Calculated properties

Li2PbMoCl8 [P-1]; HSE; computed E_g 1.50 eV
C₅H₉ErN₂O₈ [#20]; r2SCAN+rVV10; m_e* along c 2.9 mₑ; electron effective mass along a 8.0 mₑ